* a parallel bilayer of GaSe-type AlS on H-MoTe2 in AbA CaaC stacking, sites lettered from the bottom, anions in capitals, strained to a common lattice: LDA (remark: not checked against measurements) vacuum-aligned VBM (upper-side vacuum) -5.125 eV, E_CBM − E_vac (top side) -4.434 eV
* a single N adatom on Ag(111): RPBE (remark: the same calculation in r2SCAN+rVV10 missed its lab check on barriers) lowest hopping diffusion barrier 0.286 eV
* a-In–Ga–Zn–O with cation ratio In:Ga:Zn = 1:1:2, O atom (neighbours Ga at 1.81 Å (which has 4 O), Zn at 2.04 Å (4 O), In at 2.13 Å (5 O)), defect-free, quenched sample 2, 1 eV broadening, energy scale calibrated to ZnO's measured peak: r2SCAN with half a core hole (remark: such values missed their lab check; a learned potential made the glass) O K-edge absorption onset at a cross section of 0.25 Mb 531.54 eV, O K-edge absorption centroid position in the 528–548 eV window 538.65 eV, location of the 1st of 2 maxima in the O K-edge absorption cross-section 537.3 eV, photon energy of O K-edge absorption peak 2 of 2 544.4 eV
* InGaZnO4 with an amorphous structure, H atom (of a hydroxyl; nearest O at 0.979 and 2.11 Å; its O has Zn at 2.00 Å (which has 4 O), Zn at 2.15 Å (4 O), In at 2.18 Å (6 O)) at interstitial H (charge +1; as a hydroxyl; nearest metals Zn at 2.5 Å, Zn at 2.5 Å, In at 2.6 Å, Zn at 2.7 Å and Ga at 3.1 Å): LAK on r2SCAN geometries (remark: such values missed their lab check, which had only other elements; a learned potential made the glass; includes a lasting rearrangement of the glass) ²H quadrupole coupling C_Q (eQV_zz/h) 0.256 MHz, EFG asymmetry parameter η 0.07
* monoclinic HfO2 [P2_1/c], tungsten interstitial (W_i): DD-RSH-CAM (remark: a lower state may be missing; this method missed its lab check on levels) emission bandwidth at room temperature for hole capture by a center of charge +2 0.63 eV
* zinc-blende GeSi [F-43m], interstitial Cu: r2SCAN with HSE06 band edges (remark: a lower state may be missing; less sure for a partly filled d or f shell; may be too deep; only probably shallow) trap level Et − Ev (0/+1) 0.90 eV, trap depth Ec − Et (0/+1) 0.19 eV
* amorphous Ga-Zn-O with Ga:Zn = 1:5, Zn atom (bonded to 4 O at 1.95 to 2.03 Å), defect-free, quenched sample 2: LAK on r2SCAN geometries (remark: such values missed their lab check; a learned potential made the glass) zinc-67 quadrupolar coupling C_Q -12.1 MHz
* hexagonal Ru [P6_3/mmc], substitutional Pb on the Ru site at the maximum of the generalized stacking fault energy (GSFE) curve for 1/3[-12-10] slip on the (10-10) plane: PBEsol on r2SCAN geometries (remark: not checked against measurements) ΔE_seg (site adjacent to the fault plane, nearest position, negative = segregation favored) -0.969 eV
* initially bare Pt(111), after adsorbing 5.0 Br per nm², 0.80 nm² cell: r2SCAN+rVV10 (remark: r2SCAN+rVV10's magnetism here may be an artefact) broken back-bond count per simulation cell 0.0
* free-standing (0001) film of 4 cation layers cut from hexagonal (P-3m1) La2O3, indexed on a 3.9 × 3.9 × 6.1 Å cell, at +2% biaxial strain, bare: r2SCAN+rVV10 (remark: this method missed its lab check) (d_1,2 − d_bulk)/d_bulk for cation planes numbered from the surface (mean over both sides of the slab) 0.0 %, (d_2,3 − d_bulk)/d_bulk for cation planes numbered from the surface (mean over both sides of the slab) 0.1 %
* wurtzite AlN [P6_3mc], zirconium–hydrogen defect pair (Zr_Al–H_i), in its lowest form at each charge: r2SCAN (remark: not checked against measurements) minimum principal component of the elastic dipole tensor for q = 0 (positive = expansive) 13.7 eV, middle principal value of the elastic dipole tensor Pij at q = 0 (positive = expands the crystal) 13.9 eV, maximum eigenvalue of the elastic dipole tensor Pij for q = 0 (positive = expansive) 18.2 eV
* Rh self-adatom on Rh(111) with 25 at.% Sb in the outermost layer: transition-state theory on PBEsol (remark: not checked against measurements; the added element's arrangement is assumed) single-path hopping rate in the most favourable direction at 25 °C 2.7e+09 s⁻¹, single-path hopping rate in the most favourable direction at 100 °C 9.9e+09 s⁻¹, single-path hopping rate in the most favourable direction at 250 °C 4.4e+10 s⁻¹
* the gas-phase dissociative ionization e⁻ + C4H2 → CHCC + CH⁺ + 2 e⁻, parent molecule: butadiyne: PBE0-D3(BJ)//ωB97X-D3(BJ) thermochemical onset at 0 K 19.84 eV
* single interstitial Bi atom in a-Pd78Cu6Si16, relaxed from the largest voids, mean over sites: RPBE on r2SCAN geometries (remark: the same calculation in r2SCAN missed its lab check; a learned potential made the glass; single hops understate the barrier to diffusion) energy barrier of the most facile single hop 0.86 eV
* gas-phase ion-pair formation e⁻ + Me2S → CH3SCH2⁺ + H⁻ + e⁻, parent molecule: dimethyl sulfide: CCSD(T)//ωB97X-D3(BJ) (remark: not checked against measurements) thermochemical onset at 0 K 10.21 eV
* bond-switch-generated a-SiO2 of normal density, one H2 molecule: r2SCAN+rVV10 (remark: the glass is a bond-switching model) dissolution energy at the most favourable site (referenced to the free gas, negative for binding, 5-cell median) -0.13 eV, median solution energy over 5 cells with zero-point correction (most favourable site in each, relative to the free gas, negative if bound) -0.07 eV
* free pair of neutral sulfur and iodine atoms, lowest electronic state found, spin-unrestricted: scalar-relativistic r2SCAN ⟨S^2⟩ at 2 Å separation 0.76, ⟨S^2⟩ at 2.2 Å separation 0.76
* gaseous Mo(CO), name: carbonylmolybdenum: B2GP-PLYP-D3(BJ)//ωB97X-D3(BJ) electronic energy of the S = 3 state relative to the S = 2 state 0.25 eV
* F⁻-assisted hydrolysis of the Si–O bond in Si(OH)2F-OSi(OH)3 (SiO2 cluster model) in aqueous solution, 3 further explicit waters, etchant at 1 mol/L, associative path: ωB97M-V/SMD//B3LYP-D4 (remark: this method missed its lab check) Gibbs free energy of association of the separated reactants into the reactant complex at 25 °C -10.4 kJ/mol, ΔG of the first intermediate (adduct) vs. separated reactants at 25 °C 16.1 kJ/mol, Gibbs free energy of the second transition state (H transfer) relative to the separated reactants at 25 °C 29.4 kJ/mol, second-intermediate free energy referenced to the free reactants (adduct, 25 °C) 24.8 kJ/mol, Gibbs free energy of TS3 (Si-O bond cleavage and H transfer) relative to the separated reactants at 25 °C 43.7 kJ/mol, Gibbs free energy of the product complex relative to the separated reactants at 25 °C 6.0 kJ/mol
* NH3 oxidative addition at Ir(Me-amd)(CO) forming IrH(Me-amd)(NH2)(CO) in the gas phase, Me-amd: N,N'-dimethylacetamidinate: ωB97X-D3(BJ) molar activation entropy from infinitely separated reactants along the singlet reaction path at 1 bar and 298 K -157.0 J/(mol K), ΔZPVE from the separated reactants to the singlet TS -2.9 kJ/mol
* alpha-Al2O3 [R-3c], interstitial N, charge 0, spin 1/2, about C1 symmetry, nucleus: Al with 6 O at 1.72 to 1.98 Å, 2.51 Å from the atom with the most spin: HSE06 (remark: the isotropic part lacks core polarization) isotropic ²⁷Al HFCC 12.6 MHz, ²⁷Al anisotropic hyperfine constant b (A∥ = a + 2b) 3.09 MHz
* reaction Ni(tmeda)Cl2(g) + Si3H8(g) → NiSi2(s) + tmeda(g) + SiCl2(g) + 4 H2(g), tmeda: tetramethylethylenediamine: CCSD(T) with measured sublimation enthalpies and rev-vdW-DF2's formation energy of the solid ΔH_rxn(298 K) -0.42 eV
* gaseous [(Al(NMe2)3)2]⁺, doublet, rearranged, cation of: tris(dimethylamido)aluminium dimer: ωB97X-D3(BJ) Hirshfeld q_min(Al) 0.50 e, maximum Hirshfeld atomic charge q_max(Al) 0.52 e, lowest spin population on an individual aluminum atom from Hirshfeld analysis 0.00, maximum Hirshfeld spin population on a single Al atom 0.03
* one added water molecule (whole or as two hydroxyls) in amorphous In-Zn oxide (In:Zn = 2:1), at a site beside a void where it rests at charge 0 as two hydroxyls, with O bonded to Zn at 1.94 Å, In at 2.24 Å, and O bonded to Zn at 2.10 Å, In at 2.21 Å, In at 2.25 Å: HSE06 (remark: a learned potential made the glass; not checked against measurements, and a related check on crystals missed; one site in one model; includes a lasting rearrangement of the glass) E(2 OH) − E(intact molecule) -1.38 eV